Calculated properties

CdPSe₂S in #12, freestanding sheet, N = 2 layers by rVV10 → energy of cleavage 0.35 J/m^2
MnCrPt₆ in #123 by r2SCAN meta-GGA → computed Eg 0.00 eV
CsYMnBr6 in P312, (11-20) surface, 3.5 Å film by r2SCAN meta-GGA → ionisation energy 6.04 eV
HfPdCu (110) in #107, slab thickness = 9.5 Å by BLYP (remark: doubtful: it includes the strain energy of another functional's geometry) → surface energy 1.29 J/m^2